First-principles data

| Formula | Space group | Functional | Remark | Highest phonon wavenumber at q = 0 (without LO–TO splitting) [1/cm] |
|---|---|---|---|---|
| Zn₂Pb₂Bi₃As | No. 5 | PET-OMAD-S (machine-learned potential) | without LO-TO splitting | 239 |